{"formula": "LiMnTiO4", "sg": "P3121", "xc": "r²SCAN+U", "elastic shear modulus [GPa]": 62, "Young's modulus of elasticity [GPa]": 159}
{"formula": "tetragonal Cr4CoAl3", "sg": "P4/mmm", "xc": "DFT-r2SCAN", "elastic shear modulus [GPa]": 113, "Young's modulus of elasticity [GPa]": 258}
{"formula": "VO", "sg": "C2/m", "case": "no spin", "xc": "DFT-r2SCAN", "elastic shear modulus [GPa]": 129, "Young's modulus of elasticity [GPa]": 329}
{"formula": "tetragonal MgCo", "sg": "P4/nmm", "xc": "DFT-r2SCAN", "elastic shear modulus [GPa]": 55, "Young's modulus of elasticity [GPa]": 132}
{"formula": "orthorhombic CoPdGe", "sg": "Cmcm", "xc": "DFT-r2SCAN", "elastic shear modulus [GPa]": 50, "Young's modulus of elasticity [GPa]": 137}
{"formula": "monoclinic Li2Al2CrO5", "sg": "C2/m", "xc": "r²SCAN+U", "elastic shear modulus [GPa]": 97, "Young's modulus of elasticity [GPa]": 236}
{"formula": "Co8Ni15B6", "sg": "Fm-3m", "xc": "DFT-r2SCAN", "elastic shear modulus [GPa]": 103, "Young's modulus of elasticity [GPa]": 269}
{"formula": "monoclinic TiWO4", "sg": "P2_1/m", "xc": "DFT-r2SCAN", "elastic shear modulus [GPa]": 107, "Young's modulus of elasticity [GPa]": 272}
{"formula": "cubic OsSe2", "sg": "Pa-3", "xc": "r²SCAN+rVV10", "elastic shear modulus [GPa]": 121, "Young's modulus of elasticity [GPa]": 295}
{"formula": "monoclinic Cr2MoO7", "sg": "Cm", "xc": "DFT-r2SCAN", "elastic shear modulus [GPa]": 59, "Young's modulus of elasticity [GPa]": 156}
{"formula": "NbS3-HP", "xc": "r²SCAN+rVV10", "elastic shear modulus [GPa]": 31, "Young's modulus of elasticity [GPa]": 75}
{"formula": "monoclinic TiFe3As4", "sg": "Pm", "xc": "DFT-r2SCAN", "elastic shear modulus [GPa]": 65, "Young's modulus of elasticity [GPa]": 156}